{"formula": "Ca2AgIn", "sg": "Pmma", "xc": "r²SCAN", "formation energy [eV/atom]": -0.4}
{"formula": "Cu7YLa8O24", "sg": "Pm-3m, no. 221", "xc": "r2SCANh", "formation energy [eV/atom]": -2.4}